Calculated properties

## P42/nmc-phase ZrO2 with 6.25% La and 6.25% Y cation substitution, compensated by vacancies on 3.12% of the O sites, unstressed, disorder represented by a single Zr28La2Y2O62 quasirandom cell
LDA results
remark: not checked against measurements
one third of the trace of the optical dielectric tensor: 5.43

## tetragonal (P42/nmc) HfO2 with Mg on 3.12% of the cation sites and compensating vacancies on 1.56% of the O sites, clamped to the polar phase's (001) plane at +1% biaxial strain, in its own lowest orientation, one quasi-random Hf31MgO63 cell
r²SCAN results
remark: not checked against measurements; the tetragonal cell is distorted, and is tetragonal only on average
one third of the trace of the optical dielectric tensor: 4.61

## t-phase Hf0.5Zr0.5O2 (P42/nmc) with 6.25% La (cation-site basis) and 1.56% compensating O vacancies (O-site basis), ε_xx = ε_yy = -2% referred to the polar phase's (111) plane, this phase's own lowest-energy orientation, one SQS realization, Hf15Zr15La2O63
r²SCAN results
remark: not checked against measurements; the tetragonal cell is distorted, and is tetragonal only on average
one third of the trace of the optical dielectric tensor: 4.77

## polar orthorhombic (Pca21) HfO2 with Ce on 12.5% of the cation sites, with the dopants filling adjacent cation planes in turn, normal to the polar phase's c axis, stress-free, Hf28Ce4O64 cell
GGA-PBEsol results
remark: not checked against measurements
one third of the trace of the optical dielectric tensor: 5.49

## t-phase Hf0.5Zr0.5O2 (P42/nmc) with 6.25% Mg (cation-site basis) and 3.12% compensating O vacancies (O-site basis), ε_xx = ε_yy = +2% referred to the polar phase's (001) plane, this phase's own lowest-energy orientation, one SQS realization, Hf15Zr15Mg2O62
r2SCAN+rVV10 results
remark: not checked against measurements; the tetragonal cell is distorted, and is tetragonal only on average
one third of the trace of the optical dielectric tensor: 4.72

## HfO2 (polar orthorhombic, No. 29) doped with Al on 3.12% of cation sites and F on 1.56% of anion sites, unstressed, disorder represented by a single Hf31AlO63F quasirandom cell
r²SCAN results
remark: not checked against measurements
one third of the trace of the optical dielectric tensor: 4.63

## tetragonal ZrO2 (P42/nmc) doped with nitrogen on 3.12% of the anion sites, charge-balanced by oxygen vacancies on 1.56% of the O sites, Zr32O61N2 cell, energetically most favorable orientation of this phase when held to the polar phase's (111) plane at +2% equibiaxial strain
r²SCAN results
remark: not checked against measurements; the tetragonal cell is distorted, and is tetragonal only on average
one third of the trace of the optical dielectric tensor: 5.08

## P21/c-phase ZrO2 with 6.25% of cation sites Gd, 6.25% of cation sites Ga and 3.12% of O sites vacant to compensate charge, unstressed, disorder represented by a single Zr28Gd2Ga2O62 quasirandom cell
r²SCAN results
remark: not checked against measurements
one third of the trace of the optical dielectric tensor: 4.71

## ZrO2 (polar orthorhombic, No. 29) doped with Y on 3.12% of cation sites and F on 1.56% of anion sites, unstressed, disorder represented by a single Zr31YO63F quasirandom cell
LDA results
remark: not checked against measurements
one third of the trace of the optical dielectric tensor: 5.43

## tetragonal (P42/nmc) Hf0.5Zr0.5O2 with Mg on 3.12% of the cation sites and W on 3.12% of the cation sites, stress-free, one quasi-random Hf15Zr15MgWO64 cell
LDA results
remark: not checked against measurements; the cell is held, and may deform if free
one third of the trace of the optical dielectric tensor: 5.40

## t-phase ZrO2 (P42/nmc) with 12.5% Sb (cation-site basis) and 3.12% compensating O vacancies (O-site basis), unstressed, disorder represented by a single Zr28Sb4O62 quasirandom cell
GGA-PBEsol results
remark: not checked against measurements; the tetragonal cell is distorted, and is tetragonal only on average
one third of the trace of the optical dielectric tensor: 5.79

## tetragonal polymorph of ZrO2 (P42/nmc) with 12.5% of its cation sites taken by In and 12.5% by Nb, unstressed, disorder represented by a single Zr24In4Nb4O64 quasirandom cell
r2SCAN+rVV10 results
remark: not checked against measurements
one third of the trace of the optical dielectric tensor: 5.14

## tetragonal (P42/nmc) HfO2 with Ca on 3.12% of the cation sites and compensating vacancies on 1.56% of the O sites, clamped to the polar phase's (111) plane at 0% biaxial strain, in its own lowest orientation, one quasi-random Hf31CaO63 cell
LDA results
remark: not checked against measurements; the tetragonal cell is distorted, and is tetragonal only on average
one third of the trace of the optical dielectric tensor: 5.11

## tetragonal polymorph of ZrO2 (P42/nmc) with 12.5% of its cations replaced by Y, one cation plane normal to the polar phase's b axis being filled before the adjacent one is started, and 3.12% of its O sites left vacant to balance the charge, unstrained Zr28Y4O62 supercell
GGA-PBEsol results
remark: the tetragonal cell is distorted, and is tetragonal only on average
one third of the trace of the optical dielectric tensor: 5.37

## Y-V co-doped m-ZrO2 (P21/c), 9.38 cat% Y and 9.38 cat% V, unstressed, disorder represented by a single Zr26Y3V3O64 quasirandom cell
GGA-PBEsol results
remark: not checked against measurements
one third of the trace of the optical dielectric tensor: 5.54

## P42/nmc-phase Hf0.5Zr0.5O2 with 6.25% Al and 3.12% Ce cation substitution, compensated by vacancies on 1.56% of the O sites, unstressed, disorder represented by a single Zr15Hf14Al2CeO63 quasirandom cell
LDA results
remark: not checked against measurements; the tetragonal cell is distorted, and is tetragonal only on average; the cell is held, and may deform if free
one third of the trace of the optical dielectric tensor: 5.30